DFT results

β-gallia, C on the O site, at the O site with 3 Ga neighbors (average distance 1.87 Å), spin moment 0 μB in the 0 charge state and 1 μB in the -1 charge state / DD-r²SCAN (remark: one vibration describes it poorly; from an extrapolated curve; such barriers missed their lab check, and real ones can be far lower) / ΔEb for electron capture, q = 0 (classical, from potential energy curves along the configuration coordinate): 0.35 eV
zinc-blende GeSi (F4̄3m), In on the Ge site / r²SCAN with HSE06 band edges (remark: this method missed its lab check) / highest thermodynamically stable charge state: 0.00 e / lower end of the stable charge-state range: -1 e
bare Mo(110) surface, reaction MoO2Cl2 → MoO2Cl2* (between the inhibitors) at a full inhibitor layer of butylamine (bound by BuNH2 → C4H10N* + ½ H2; 5.9 per nm²), less one molecule per cell,, lateral cell area: 1.54 nm² / r²SCAN+rVV10 (remark: not checked against measurements; the inhibitors move aside, over an unknown barrier) / reaction energy with the products still adsorbed, referenced to the separated reactants: -4.10 eV
zb-ZnO:Mg with Mg on 58.3% of cation sites, unstressed, disorder represented by a single Mg₂₈Zn₂₀O₄₈ quasirandom cell / LDA (remark: not checked against measurements) / relative energy with respect to the wurtzite phase: 36.1 meV per formula unit
reaction Ir(CH2CHCHCH2)(Cp)* + H* → Ir(CH2CHCHCH2)* + CpH* on Ir(111) / harmonic transition-state theory on r²SCAN+rVV10//rev-vdW-DF2 (remark: the same calculation in rev-vdW-DF2 missed its lab check on barriers; the path may rise further; only an estimate, as no saddle converged) / log10 of the forward reaction rate per site in s⁻¹ at unit coverages and 200 °C: 2.9 / log10 of the forward reaction rate per site in s⁻¹ at unit coverages and 300 °C: 4.8 / log10 of the forward reaction rate per site in s⁻¹ at unit coverages and 400 °C: 6.1 / common logarithm of the rate constant of the back reaction in s⁻¹ per site, at 300 °C and unit coverages: -18.0
tungstenite (tungsten disulphide) (P6₃/mmc), Cr on the W site, at the chemical-potential limit giving the lowest formation energy, Δμ(Cr) = -2.66 eV, Δμ(W) = -2.74 eV (elemental references) / r²SCAN+rVV10 with HSE06 band edges (remark: not checked against measurements) / defect formation energy at the valence band maximum (q = 0): 0.82 eV / defect formation energy at the valence band maximum (q = -1): 1.97 eV / defect formation energy at the valence band maximum (q = -2): 3.72 eV / formation energy with the Fermi level at midgap: 0.82 eV
fcc Ir(111) / L10 TiAl(101) junction, layers bottom-up, 4:2 surface cells, max. strain 2.5%, close-packed directions parallel / PBEsol (remark: the same calculation in r2SCAN missed its lab check; an idealized interface) / work of adhesion between bottom Ir and top TiAl: 5.78 J m-2
Ni2Si (Pnma), (101) surface, outer planes as cut: Si/Ni/Ni/Si at depths of 0.0/0.3/1.1/1.4 Å, axes: 5.0 × 3.7 × 7.0 Å / optB88-vdW//rev-vdW-DF2 (remark: not checked against measurements) / γ_surf (at mid-range chemical potentials): 2.27 J m-2
reaction of SiH₂Cl₂ with H₂O₂ to form SiH₂ClOOH and HCl in the gas phase / ωB97X-D3(BJ) / entropy of reaction at 298 K and 1 bar: -9.9 J/(mol K) / zero-point vibrational energy contribution to the heat of reaction: -9.1 kJ mol⁻¹
Nb_Ga at the 180° (213̄0) domain wall in wurtzite GaN, stepped IDB* (a kink each 2½ cells), propagating through movement of those kinks, net defect charge +2, one defect in each 87 Å² of wall / r²SCAN+rVV10 (remark: not checked against measurements) / barrier to domain-wall motion in the defect-free reference, same wall area: 1.138 eV
bare W(110) surface, (cyclopentadienyl)tris(dimethylamido)hafnium adsorbed on a full inhibitor layer of pyrrole (bound by pyrrole → C4H4N* + ½ H2; 4.7 per nm²), lateral cell area 1.48 nm², under 10 Pa of gas / transition-state theory on optB88-vdW//r²SCAN+rVV10 (remark: not checked against measurements; with estimated vibrations) / log10 of the equilibrium site occupancy (fraction of sites) by the intact molecule at 250 °C, neglecting reactions: -3.9
gas-phase insertion pathway from GeH₄ + SiH₂ to GeH₃SiH₃ / PW6B95-D3(BJ)//ωB97X-D3(BJ) / H(products) − H(reactants) at 298 K: -245.9 kJ mol⁻¹
Zn-Hf co-doped wurtzite AlN with 8.33% Zn and 8.33% Hf on the cation sites, (0001) film, -3% epitaxial strain, one Al₄₀Zn₄Hf₄N₄₈ SQS supercell / r²SCAN+rVV10 (remark: this method missed its lab check) / ion-clamped dielectric constant perpendicular to c: 4.58 / out-of-plane optical dielectric constant (parallel to c): 4.92
otherwise H-saturated 4H-SiC(112̄0), reaction SiH2Cl2(g) → SiHCl2* + H* (dissociative adsorption; SiHCl2 goes to the C atom and H to the Si atom) at two bonded surface atoms (bare Si and bare C), 1.07 nm² slab cell / transition-state theory on RPBE//r²SCAN+rVV10 (remark: r2SCAN+rVV10 missed its lab check on barriers) / log10 of the reaction rate per free site in s⁻¹ from the gas at 1 Torr and 1100 °C: -0.8 / log10 of the reaction rate per free site in s⁻¹ from the gas at 1 Torr and 1350 °C: -0.4 / log10 of the reaction rate per free site in s⁻¹ from the gas at 1 Torr and 1600 °C: -0.1
Ge-Si bond oxidation in an aqueous medium with H₂O₂ as the oxidizing agent (SiGe represented by a Ge(SiH₃)(OH)₂-SiH₃ cluster), 4 extra explicit H2O, [etchant] = 1 M, multistep oxidation pathway / ωB97M-V/C-PCM//B3LYP-D4 (remark: this method missed its lab check; ωB97M-V's barriers for Ge and SiGe are far above those from measured etch rates) / ΔG‡(25 °C, largest rise from reactants or any earlier minimum): 94.9 kJ mol⁻¹ / log10 of the reaction rate per bond in 1/s from the Eyring equation at 25 °C with 1 M etchant: -3.8
amorphous phase of In-Ga-Zn-O with 5:1:6 cation stoichiometry, O atom (neighbours In at 2.09 Å (which has 4 O), In at 2.31 Å (4 O), In at 2.31 Å (6 O), In at 2.43 Å (6 O); 2.53 Å from the defect) at an O vacancy holding one H (charge +1; as H on metal; the missing O was bonded to 2 In and 2 Zn; nearest metals Zn at 1.9 Å, In at 2.0 Å, In at 2.2 Å, Zn at 2.4 Å and Zn at 3.0 Å) / LAK on r²SCAN geometries (remark: such values missed their lab check; a learned potential made the glass; the sign means little, as η is near 1) / NQCC C_Q for ¹⁷O: 2.18 MHz / ηQ: 0.91
a-SiO₂ with a surface OH coverage of 4.1 per nm², reaction O-H* + Hf(NMe2)4 → O-Hf(NMe2)3* + HNMe2 (Hf(NMe2)4 = tetrakis(dimethylamido)hafnium) at a full inhibitor layer of butyltrihydroxysilane (bound by Si(nBu)(OH)3 + H* → SiC4H11O2* + H2O; 2.8 per nm²), less one molecule per cell,, lateral cell area: 1.45 nm² / optB88-vdW//r²SCAN+rVV10 (remark: not checked against measurements; from a constrained structure, not a true saddle; one patch of a glass that a learned potential made; the slab has a lower form) / transition-state energy referenced to the reactants at infinite separation: -1.80 eV
vanadium on Mo's site beside an adatom of H in free-standing monolayer 2H-MoS2 / r²SCAN+rVV10 + spin-orbit coupling (remark: such values missed their lab check) / charge-state transition level (+/0) referenced to the VBM: -0.30 eV / charge-state transition level (+/0) under the CBM: 2.03 eV / CTL (+1/0) w.r.t. vacuum: -6.42 eV / charge-state transition level (0/-) referenced to the VBM: 2.02 eV / charge-state transition level (0/-) under the CBM: -0.29 eV / CTL (0/-1) w.r.t. vacuum: -4.11 eV
polar orthorhombic (Pca21) ZrO2 with Mg on 3.12% of the cation sites and compensating vacancies on 1.56% of the O sites, clamped to the polar phase's (001) plane at -3% biaxial strain, in its own lowest orientation, one quasi-random Zr31MgO63 cell / HSE06 on r²SCAN+rVV10 geometries (remark: not checked against measurements) / energy above the polar Pca2_1 film: -55.7 meV per formula unit
bare Ru(0001) surface, reaction HexSH → C6H13S* + H* (by S-H scission; HexSH = hexanethiol), lateral cell area: 1.01 nm² / RPBE//r²SCAN+rVV10 (remark: r2SCAN+rVV10 missed its lab check on barriers; a lower path may exist) / Ea from the adsorbed state: 0.14 eV / transition-state energy referenced to the reactants at infinite separation: -0.18 eV
Ta in place of Al at the 180° domain wall on (21-30) in wurtzite AlN, an IDB* with a kink every 2½ cells, whose step moves those kinks, charge +2, one defect per 82 Å² of wall / r²SCAN+rVV10 / shortest bond length of Ta at its most favorable position at the domain wall: 1.92 Å / Bader charge on Ta at the lowest-energy domain-wall site: 2.55 e / shortest bond length of Ta in the energetically favoured domain: 1.93 Å / net atomic charge of Ta from Bader analysis, preferred domain: 2.54 e
W-site Si at the symmetric tilt grain boundary with (103) boundary plane and [010] tilt axis in C11b WSi₂, most favourable site, one antisite defect per 1.00 nm² / r²SCAN / nearest-neighbor Si-Si separation around the Si antisite: 2.51 Å / minimum Si-W separation at the Si antisite: 2.84 Å / Bader charge of the antisite Si atom: -0.04 e / Voronoi polyhedron volume, Si antisite: 14.2 Å^3
hydroxylated alpha-Al₂O₃ (0001) surface with 15.3 bridging OH groups per square nanometre, reaction O-H* + Si2Cl6 → O-Si(SiCl3)Cl2* + HCl (first ligand exchange; SiCl3 = trichlorosilyl), 1.37 nm² slab cell / rev-vdW-DF2//r²SCAN+rVV10 (remark: r2SCAN+rVV10 missed its lab check on barriers) / apparent barrier referenced to separated reactants: 0.20 eV
gaseous MoMeF2, name: difluoro(methyl)molybdenum / PBE0-D3(BJ)//ωB97X-D3(BJ) (remark: not checked against measurements) / vertical IP: 8.86 eV / first adiabatic ionization energy: 8.47 eV / electron affinity (vertical): 0.58 eV / adiabatic electron affinity: 1.01 eV / vertical electron detachment energy of the anion: 1.88 eV
beta-Si3N4 (P63/m), C on N's site next to a vacancy of N, charge +2, C1 but nearly Cs symmetry, local vibrational mode: the only one, mainly a stretch of Si-C / r²SCAN (remark: the structure may be metastable in r2SCAN) / harmonic vibrational wavenumber: 1211 cm-1 / harmonic vibrational wavenumber after ¹²C → ¹³C isotopic substitution of the defect's C: 1178 cm-1 / harmonic frequency with one ²⁸Si atom 1.68 Å from the defect's C replaced by ³⁰Si: 1203 cm-1
amorphous HfO₂ surface at a coverage of 6.7 OH per nm², reacted Hf(NMe2)4 (turned into C8H25HfN4 (with H from the slab, on Hf and O)), surface coverage 0.84 nm⁻² / r²SCAN on r²SCAN+rVV10 geometries (remark: one small patch, and a learned potential made the glass; other products may be lower) / E_vac(with adsorbate) − E_vac(without adsorbate): -0.42 eV
Si–N bond cleavage by aqueous HF₂⁻ in the silicon nitride cluster model Si(NH₂)₂F-NHSiH₃, with 3 extra explicit water molecules and 1 M etchant, via an associative route / PBE0-D3(BJ)/SMD//B3LYP-D4 (remark: this method missed its lab check) / Gibbs free energy of the third intermediate (adduct) relative to the separated reactants at 25 °C: 7.5 kJ mol⁻¹ / fourth transition-state free energy with respect to infinitely separated reactants (hydrogen transfer, 25 °C): 19.2 kJ mol⁻¹ / Gibbs free energy change from the separated reactants to the fourth intermediate (an adduct) at 25 °C: 22.0 kJ mol⁻¹ / Gibbs energy change from the separated reactants to the fifth transition state (Si–N bond rupture) at 25 °C: 28.4 kJ mol⁻¹ / relative Gibbs energy of the post-reaction complex (25 °C, separated reactants as zero): -42.3 kJ mol⁻¹
gas-phase dissociative ionization e⁻ + Rh(allyl)(CO) → Rh(CO) + allyl⁺ + 2 e⁻ / CCSD(T)//ωB97X-D3(BJ) (remark: not checked against measurements) / thermochemical onset at 0 K: 11.15 eV
perovskite CaHfO3, (111) film at +2% biaxial strain, space group P21/c / PBEsol (remark: not checked against measurements) / strain energy relative to the unstrained cell: 34.3 meV per formula unit / average biaxial stress (+ tensile, − compressive): 4.4 GPa
amorphous InGaZnO4 (cooled at 3 K/ps), O atom (bonded to 1 Ga and 2 Zn; 3.63 Å from the defect) at an O vacancy holding two H (charge +2; as one H on metal and a hydroxyl; the missing O was bonded to 3 In and 1 Zn; nearest metals In at 2.1 Å, In at 2.1 Å, In at 2.6 Å, Zn at 2.7 Å and Ga at 3.2 Å) / r²SCAN (remark: such values missed their lab check; a learned potential made the glass) / NQCC C_Q for ¹⁷O: 5.02 MHz / ηQ: 0.47
AlH2(dmap) adsorbed on Al/Ni-terminated NiAl(110), dmap: 1-dimethylamino-2-propoxide / detailed balance with unit sticking on r²SCAN+rVV10//rev-vdW-DF2 (remark: the same calculation in rev-vdW-DF2 missed its lab check on binding energies) / log10 of the rate constant for desorption in s⁻¹ at 200 °C: -7.9 / log10 of the rate constant for desorption in s⁻¹ at 300 °C: -3.4 / log10 of the rate constant for desorption in s⁻¹ at 400 °C: -0.3
2L-HfS₂ (antiparallel, AbC AcB → AbC BaC sliding), 1 GPa out-of-plane compression, bottom-to-top site notation, anions capitalized / LDA (remark: not checked against measurements) / formation energy of a shear domain wall within the FK model: 0.780 eV/nm / energy per unit length of a tensile strain soliton (FK model): 1.213 eV/nm / domain wall (DW) width (tensile type, Frenkel-Kontorova estimate): 6.30 nm